Simulation summary

Crystal & Case & Functional & Remark & Result \\
\hline
an O vacancy with added N near the interface of amorphous HfO2 on amorphous SiO2 & 5.5 Å into the amorphous HfO2 from interface 1 & HISS & one site in one model; the passivant doesn't stay bonded at the defect; the defect moves or rebonds away from this site; includes a wider rearrangement of the stack; an unsure charge correction; the same calculation in HSE06 missed its lab check & trap energy E$_{T}$ − E$_{V}$ for the +5/+4 transition, with respect to the a-HfO$_{2}$ valence band 2.22 eV \\
an O vacancy near the interface of amorphous HfO2 on amorphous Al2O3 & 0.1 Å into the amorphous Al2O3 from interface 1 & TASK & one site in one model; the glass itself may hold the carrier; the same calculation in HSE06 missed its lab check & trap energy E$_{T}$ − E$_{V}$ for the -1/-2 transition, with respect to the a-HfO$_{2}$ valence band 5.17 eV \\
Hf_Si near the HfO$_{2}$/Si(001) interface & 2.7 Å into the Si from interface 2, the lower (001) face of Si against HfO2, at a site bonded to 4 Si & HSE06 & one site in one model; one charge is only metastable; not converged with the cell's size & trap energy E$_{T}$ − E$_{V}$ for the 0/-1 transition, with respect to the a-HfO$_{2}$ valence band 4.18 eV; E$_{c}$ − E(0/-1), amorphous HfO$_{2}$ 1.37 eV \\